{"formula": "graphite (carbon)", "sg": "#194", "case": "neutral H in an interstitial position (H_i), 36-site supercell", "xc": "rVV10", "remark": "doubtful: the moment doesn't fit the electron count, so bands are partly filled on this k-mesh", "theoretical energy gap between occupied and unoccupied states [eV]": 0.000}
{"formula": "ordered Ge0.75Si0.25", "sg": "#156", "case": "neutral Ge vacancy defect (Vac_Ge) (site 5 of 9), 36-site supercell", "xc": "DFT (r2SCAN)", "theoretical energy gap between occupied and unoccupied states [eV]": 0.000}
{"formula": "CrB-type calcium monosilicide", "case": "(001) surface plane, 9.7 Å thick", "xc": "DFT (PBEsol)", "remark": "doubtful", "average DOS within approximately ±0.2 eV of the Fermi level [states/eV per atom]": 0.253}
{"formula": "K2Ge2CS", "sg": "#156", "case": "(11-20) surface plane, 5.2 Å thick", "xc": "DFT (PBE)", "theoretical energy band gap [eV]": 0.00}
{"formula": "TiTa2Si6", "sg": "#21", "xc": "PET-MAD-S 1.6 (machine-learned potential)", "lowest Γ-point phonon frequency excluding acoustic modes (imaginary reported as negative) [cm⁻¹]": 128.2}
{"formula": "fcc elemental iron", "xc": "DFT (r2SCAN)", "remark": "not the ground state", "average DOS within approximately ±0.2 eV of the Fermi level [states/eV per atom]": 0.794, "average Fermi velocity [10⁵ m/s]": 4.507, "near-EF spin polarization [%]": -66.77, "largest local spin magnetic moment μ_spin [μB]": 2.929, "experiment": "ordered moment = 0.7 μB (fcc, for Fe, metastable fcc phase)"}
{"formula": "SnPb3Te4", "sg": "#221", "xc": "r2SCAN+rVV10", "E_f [eV atom⁻¹]": -0.44}
{"formula": "W4As4IBr3", "sg": "Pm", "xc": "DFT (r2SCAN)", "remark": "doubtful: it includes the strain energy of another functional's geometry", "energy of mixing ΔE_mix (reference states: WAsI and WAsBr, both in space group Pm) [meV/atom]": 6.528}